DFT results

model SiOCH: methylated a-SiO₂, 2.8 Si-CH₃ nm⁻², 1.4 OH nm⁻², reaction O-H* + Ru(acac)2(CO)2 → O-Ru(acac)(CO)2* + Hacac (Ru(acac)2(CO)2 = bis(acetylacetonato)dicarbonylruthenium), simulation cell cross-section 1.45 nm²
functional: optB88-vdW//r²SCAN+rVV10
remark: r2SCAN+rVV10 missed its lab check on barriers; one patch of a glass that a learned potential made; the slab may have a lower form
activation barrier from the adsorbed state: 1.22 eV
transition-state energy referenced to the reactants at infinite separation: -0.14 eV

Si(111), with one H on each top Si atom, etch step (*Si)GeH3 + HF(g) + H2O(g) → *SiH + GeH3F(g) + H2O(g) (HF breaking the last Ge-Si back bond, with H2O as the proton's relay), 1.15 nm² cell
functional: HSE06-D3(BJ)//r²SCAN+rVV10 with a ωB97M-V cluster correction
remark: r2SCAN+rVV10 missed its lab check on barriers; the saddle covers only part of the step
activation energy from the adsorbed state: 1.99 eV
ΔE‡ measured from the separated reactants: 1.36 eV
reverse barrier from the adsorbed products: 1.87 eV